Computed values

With rev-vdW-DF2, we obtain for the elementary step CH3NH2* → CH3NH* + H* on the Al/Cu-terminated θ-CuAl2(101) surface a length of the breaking N-H bond in the transition state of 1.65 angstrom, a transition-state imaginary-mode wavenumber with immobile slab atoms, sign dropped of 855 cm⁻¹, a Bader charge on the adsorbate in the transition state (net) of -0.70 e and an E_ZPE(TS) − E_ZPE(IS) of -0.25 eV.
With DFT-HSE06, we obtain for Ga_Hf defect near the interface between amorphous HfO2 and the amorphous InGa3Zn2O8 beneath it (at a depth of 6.1 Å in amorphous HfO2 from interface 1, 7-fold coordinated by O) (remark: one site in one model; includes a wider rearrangement of the stack; involves a charge at which the stack's own anions bond to each other; this method missed its lab check; includes rebonding) a mass-weighted distortion ΔQ (+1/-1) of 15.4 amu^½ Å.
With DFT-r2SCAN, we obtain for the recoil ejection of HfCl from the surface of m-HfO2(-111) (bare, then O exchanged for 2 Cl, 0.8/nm²) (outward normal kick, whole HfCl moiety with shared ligands, anchored by 5 Hf-O, 1 Hf-Cl and 1 Cl-Hf bonds, Hf 1.77 Å below the highest atom, 1.31 nm² cell, 0 K) (remark: not checked against measurements) an energy to remove a neutral HfCl fragment to infinity without any relaxation of 21.43 eV.
Calculations on the H–H complex (H_i–H_i) in β-silicon nitride (P6_3/m) (spin-polarized, total moment 0 μB at charge state +2 and 1 μB at charge state +1) with DFT-HSE06 (remark: one charge is never the lowest (negative U); the pair isn't bound at some charges; one vibration describes it poorly; such barriers missed their lab check, and real ones can be far lower) yield a classical barrier for hole capture at charge state +1 (configuration-coordinate diagram) of 0.07 eV.
Calculations on the etch step (*Ge)2(*GeH)Si(OH) + HF(g) + HF(g) → (*Ge)2SiF(OH) + *GeH2 + HF(g) (HF breaking the Si-Ge dimer bond, with a second HF as the proton's relay) on dimerized Si0.5Ge0.5(100) with OH at the Si end and H at the Ge end of each dimer, on alternating sides of the row (site: Si, initial bonds: O 1.66 Å, Ge 2.39 Å, Ge 2.39 Å, Ge 2.46 Å, bond broken: 2.46 Å, cell area: 1.22 nm²) with r2SCAN+rVV10 (remark: its k-points omit Γ, so the gap may be too wide; one random arrangement of the alloy) yield a highest occupied level of the slab relative to the vacuum level before reaction of -4.72 eV, a slab LUMO energy vs. vacuum before the reaction step of -3.23 eV, an E_HOMO − E_vac of the slab (after the step, any gaseous product desorbed) of -4.75 eV and a lowest unoccupied energy level of the slab relative to vacuum after the reaction step and removal of any gaseous product of -3.22 eV.
With DFT-r2SCAN, we obtain for Ag substituting for Al at the Σ3 (111)[1-10] symmetric tilt grain boundary in CsCl-type NiAl (substituting on the most compressed Al site, one solute atom per 0.57 nm²) (remark: not checked against measurements) a ΔE_seg from a substitutional site in bulk NiAl (negative = attractive) of 0.11 eV.
Calculations on cleavage through a sheet of Se on N sites in the (10-10) plane of aluminum nitride (AlN) (P6_3mc) (B4 structure, planar density of selenium atoms 1.62/nm², equivalent to 1 in 4 primitive cells of the plane, zero net cell charge, atomic layers 1.79 Å apart at the cleavage plane, each half ending in Al and N) with PBEsol on rescaled r2SCAN geometries (remark: not checked against measurements) yield a W_sep(with Se) − W_sep(pure) per Se atom for rigid cleavage of -3.83 eV, a critical stress σc for rigid cleavage, estimated at the r²SCAN peak-stress opening of 37.2 GPa and a peak traction change Δσ_max/σ_max,0 relative to the pure crystal (estimated at the r²SCAN peak opening) of -11.6 %.
With r2SCAN+rVV10, we obtain for the etch step *Al + *OH + HF(g) + NH3(g) → *Al-F + H2O(g) + NH3(g) (HF turning OH into H2O, with NH3 as the proton's relay) on α-Al2O3(1-102) hydroxylated to 4.1 terminal OH and 4.1 bridging OH per nm² (periodic slab with a lateral area of 1.22 nm²) an interatomic distance between the newly bonded Al and F atoms in the product of 1.71 angstrom.
With r2SCAN+rVV10, we obtain for the reaction NH3(g) + CH3* → NH2* + CH4(g) (exchange with a surface group; the molecule's H atom bonds to the surface group's C atom, and the rest of the molecule stays on the surface) at a surface Ga atom on otherwise clean Al0.5Ga0.5N(10-10) (a neighbouring N bears H, 1.27 nm² cell) (remark: not checked against measurements; a higher saddle may lie on the way; one random arrangement of the alloy; the barrier may be largely the molecule's release from another site; the saddle covers only a later part of the step; the saddle covers only part of the step) a reverse barrier from the adsorbed products of 0.56 eV.
Calculations on substitutional Re (Re_Os) in osmium (Os) (P6_3/mmc) with PBEsol on r2SCAN geometries (remark: not checked against measurements) yield an E_sol(Re) vs. bulk Re of -0.35 eV.
Calculations on an interstitial Cu atom (Cu_i) in diamond cubic silicon (1 × 10²⁰ cm⁻³ neutral defects, each with 1 unpaired spin) with HSE06 (partly with r2SCAN force constants) + T-matrix and Boltzmann transport (remark: the same calculation in r2SCAN missed its lab check; leaves out scattering by the defect's spin or reorientation) yield a lattice thermal conductivity at 300 K with defect scattering from force-constant changes only (defect mass neglected) of 130 W m-1 K-1.
With ωB97M-V//ωB97X-D3(BJ), we obtain for the gas-phase dissociation As(OH)(OiPr)2⁻ (in loosely held pieces) → As(OiPr)2 + OH⁻ (remark: not checked against measurements) a ΔE_diss(0 K) of 2.53 eV.
With CCSD(T)//ωB97X-D3(BJ), we obtain for the gas-phase reaction W(NH2)2Cl4 + NH3 → W(NH2)3Cl3 + HCl (remark: the same calculation in ωB97M-V missed its lab check on activation energies; its basis overbinds saddles with such heavy atoms, so the barrier is probably too low) a ΔHTS (298 K, singlet, step 1 of 2, vs. separated reactants) of 26.8 kJ/mol.
With r2SCAN ΔSCF on r2SCAN+rVV10 geometries, we obtain for an F atom (bonded to Mo, and to Al of the surface; one of 3 alike) of intact adsorbed MoF6 on bare Al(111) (coverage 0.91 per nm²) (remark: not checked against measurements; at best metastable, as a reacted form is lower) a F 1s binding energy shift relative to F bonded to Mo in gas-phase MoF6 (work function of the adsorbate-free surface added) of -3.77 eV, a F 1s BE shift, initial-state part (adsorbate-free surface WF added, reference: F bonded to Mo in gas-phase MoF6) of -1.75 eV and a F 1s BE shift due to final-state effects, referenced to F bound to Mo in MoF6 vapor (WF of the adsorbate-free surface added to the BE) of -2.02 eV.
Calculations on an added F atom (bonded to 1 C at 1.39 Å; 0.4 Å into the amorphous SiO2 from the interface at the Si face (0001) of 4H-SiC) at a regular C-C bond with added 2 F (charge 0; 0.4 Å into the 4H-SiC from the interface at the Si face (0001) of 4H-SiC) in a stack of SiO2/4H-SiC stack with (0001) and (000-1) interfaces (model 4) with DFT-HSE06 (remark: one small model of the interface; a bond of the stack has broken; the named bond stays whole, and another breaks) yield a net charge on F from ground-state IAO population analysis of -0.32 e.
Calculations on a C atom (in C10H14CuO4; bonded to 3 H and C; one of 4 alike) of the adsorbed product of the step Cu(acac)2 → Cu(acac)* + acac* on adsorbate-free Cu(111) (at a coverage of 1.14/nm²) with r2SCAN ΔSCF on r2SCAN+rVV10 geometries (remark: its lab check passed, but had no case like this; the product may have lower forms; the hole is probably overscreened in this small cell) yield a binding energy of the C 1s photoemission line (zero at the Fermi level, calibrated using one measured line) of 284.90 eV.